Computed values

Task: estimate the PW6B95-D3(BJ)//ωB97X-D3(BJ) result for the product complex of the gas-phase ligand exchange ReCl5 + SiH3N(CH3)2 → Re(N(CH3)2)Cl4 + SiH3Cl (triplet multiplicity) (remark: not checked against measurements; strong spin-orbit coupling is left out).
Answer: enthalpy relative to the separated reactants at 298 K -120.9 kJ/mol

Q: What does PW6B95-D3(BJ)//ωB97X-D3(BJ) give for the product complex of the gas-phase ligand exchange PtH2(MeCp)(CH3) + AlH3 → PtH3(MeCp) + AlH2(CH3) (singlet state) (remark: not checked against measurements)?
A: The enthalpy relative to the separated reactants at 298 K is -124.1 kJ/mol.

Task: estimate the PW6B95-D3(BJ)//ωB97X-D3(BJ) result for the reactant complex of the gas-phase reaction HfCpCl3 + Si(OH)(OSiH3)3 → Hf(OH)Cl3 + Si(OSiH3)3(cyclo[CHCHCHCHCH]) (singlet; second reactant: a molecular model of a lone silanol; surface modeled: silica) (remark: not checked against measurements).
Answer: enthalpy relative to the separated reactants at 298 K -67.2 kJ/mol

Q: What does ωB97M-V//ωB97X-D3(BJ) give for an intermediate of the gas-phase addition MoO2(acac)2 + NH3 → Mo(NH2O)(acac)2(OH) (singlet, whose only reacting bonds are the old H-N and the new N-O; acac: acetylacetonate) (remark: not checked against measurements)?
A: The enthalpy relative to the separated reactants at 298 K is 202.0 kJ/mol.

Task: estimate the r2SCAN-D4//ωB97X-D3(BJ) result for the reactant complex of the gas-phase ligand exchange NiCp(NO) + AlCl3 → NiCl(NO) + AlCpCl2 (singlet state) (remark: not checked against measurements; spin-contaminated).
Answer: enthalpy relative to the separated reactants at 298 K -46.5 kJ/mol

Q: What does r2SCAN-D4//ωB97X-D3(BJ) give for the PtH2F4···H2 precursor complex on the gas-phase protolysis pathway to PtH3F3 + HF (singlet state) (remark: not checked against measurements; strong spin-orbit coupling is left out)?
A: The enthalpy relative to the separated reactants at 298 K is -43.9 kJ/mol.

Q: What does ωB97M-V//ωB97X-D3(BJ) give for the product complex of the gas-phase silylation Sc(acac)3 + SiH4 → Sc(SiH3)(acac)2 + Hacac (singlet; Hacac: acetylacetone (enol), acac: acetylacetonate) (remark: not checked against measurements)?
A: The enthalpy relative to the separated reactants at 298 K is 173.4 kJ/mol.

Task: estimate the PBE0-D3(BJ)//ωB97X-D3(BJ) (ωB97X-V for some structures) result for the product complex of the gas-phase abstraction Ru(chd)(CO)3 + O → Ru(cyclo[CH2CHCHCHCHCH])(CO)3 + OH (triplet; chd: 1,3-cyclohexadiene) (remark: not checked against measurements).
Answer: enthalpy relative to the separated reactants at 298 K -230.2 kJ/mol

Q: What does ωB97M-V//ωB97X-D3(BJ) give for the pre-reactive complex in the gas-phase reaction of AlH(CH3)2 with CH3C(O)OH forming Al(CH3C(O)O)(CH3)2 and H2 (singlet state) (remark: not checked against measurements)?
A: The enthalpy relative to the separated reactants at 298 K is -112.4 kJ/mol.

Task: estimate the PBE0-D3(BJ)//ωB97X-D3(BJ) result for an intermediate of the gas-phase reaction Ru(C2H5)Cp(CO)2 + SiH3OH → Ru(OSiH3)Cp(CO)2 + C2H6 (singlet, in which the incoming O or N is bound to a CO's carbon; second reactant: a molecular model of a lone silanol, in its smallest model; surface modeled: silica) (remark: not checked against measurements).
Answer: enthalpy relative to the separated reactants at 298 K 54.0 kJ/mol

Q: What does ωB97M-V//ωB97X-D3(BJ) give for an intermediate of the gas-phase ligand exchange WO2Cl2 + AlH(CH3)2 → WH(O)2Cl + Al(CH3)2Cl (singlet, with both the old and the new bonds) (remark: not checked against measurements)?
A: The enthalpy relative to the separated reactants at 298 K is -105.2 kJ/mol.

Q: What does PW6B95-D3(BJ)//ωB97X-D3(BJ) give for the reactant complex for oxidative addition of H2S to Rh(acac)(CO) in the gas phase, giving RhH(acac)(SH)(CO) (singlet; acac: acetylacetonate) (remark: not checked against measurements)?
A: The enthalpy relative to the separated reactants at 298 K is -131.7 kJ/mol.

Q: What does PBE0-D3(BJ)//ωB97X-D3(BJ) give for a gas-phase ligand-exchange intermediate (reactants SnCl2 + SiF4, products SnClF + SiClF3) (singlet spin state, old bonds retained alongside the new) (remark: not checked against measurements)?
A: The enthalpy relative to the separated reactants at 298 K is 51.5 kJ/mol.

Task: estimate the ωB97M-V//ωB97X-D3(BJ) result for the reactant complex of the gas-phase ligand exchange TaH3Cp2 + AlH3 → TaH4Cp + AlH2Cp (singlet state) (remark: not checked against measurements).
Answer: enthalpy relative to the separated reactants at 298 K -89.5 kJ/mol

Q: What does r2SCAN-D4//ωB97X-D3(BJ) give for the reactant complex (RC) of the oxidative addition MoCl4(g) + H2S(g) → MoH(SH)Cl4(g) (triplet multiplicity) (remark: not checked against measurements)?
A: The enthalpy relative to the separated reactants at 298 K is -45.0 kJ/mol.

Task: estimate the ωB97M-V//ωB97X-D3(BJ) result for the product complex of the gas-phase protolysis CuCl + HBr → CuBr + HCl (singlet) (remark: not checked against measurements).
Answer: enthalpy relative to the separated reactants at 298 K -96.6 kJ/mol

Task: estimate the ωB97M-V//ωB97X-D3(BJ) result for the reactant complex (RC) of the oxidative addition Co(CO)3(g) + CH3OH(g) → CoH(CH3O)(CO)3(g) (S = 1/2) (remark: not checked against measurements).
Answer: enthalpy relative to the separated reactants at 298 K -34.2 kJ/mol

Q: What does PBE0-D3(BJ)//ωB97X-D3(BJ) give for a gas-phase ligand-exchange intermediate (reactants Ti(CH3)3Br + Al(CH3)3, products Ti(CH3)4 + Al(CH3)2Br) (singlet state, off-pathway, with both old and new bonds present) (remark: not checked against measurements)?
A: The enthalpy relative to the separated reactants at 298 K is -29.5 kJ/mol.

Task: estimate the PBE0-D3(BJ)//ωB97X-D3(BJ) result for the encounter complex of the gas-phase protolysis NiCl2 + (CH3)2NNH2 → Ni(CH3N(CH3)NH)Cl + HCl (triplet multiplicity) (remark: not checked against measurements).
Answer: enthalpy relative to the separated reactants at 298 K -134.3 kJ/mol

Q: What does PW6B95-D3(BJ)//ωB97X-D3(BJ) give for the reactant complex of the gas-phase reaction Ta(N(CH3)2)5 + SiH3OH → Ta(N(CH3)2)4(OSiH3) + HN(CH3)2 (singlet; second reactant: a molecular model of a lone silanol, in its smallest model; surface modeled: silica) (remark: not checked against measurements)?
A: The enthalpy relative to the separated reactants at 298 K is -29.9 kJ/mol.

Q: What does ωB97M-V//ωB97X-D3(BJ) give for the product complex of the gas-phase silylation Co(tmeda)Cl2 + SiH2Cl2 → Co(SiHCl2)(tmeda)Cl + HCl (quartet; tmeda: tetramethylethylenediamine) (remark: not checked against measurements)?
A: The enthalpy relative to the separated reactants at 298 K is 81.1 kJ/mol.

Task: estimate the PW6B95-D3(BJ)//ωB97X-D3(BJ) result for the reactant complex (RC) for the abstraction Zn(C2H5)2(g) + Cl(g) → Zn(CH3CH)(C2H5)(g) + HCl(g) (S = 1/2) (remark: not checked against measurements).
Answer: enthalpy relative to the separated reactants at 298 K -212.9 kJ/mol

Q: What does PW6B95-D3(BJ)//ωB97X-D3(BJ) give for the reactant complex of the gas-phase ligand exchange Ir(Me-amd)(CO)2 + AlH3 → IrH(CO)2 + AlH2(Me-amd) (singlet; Me-amd: N,N'-dimethylacetamidinate) (remark: not checked against measurements)?
A: The enthalpy relative to the separated reactants at 298 K is -104.8 kJ/mol.

Task: estimate the r2SCAN-D4//ωB97X-D3(BJ) result for the post-reaction complex for the gas-phase ligand metathesis WOF4 + TiCl4 → WOClF3 + TiCl3F (singlet state) (remark: not checked against measurements).
Answer: enthalpy relative to the separated reactants at 298 K -36.0 kJ/mol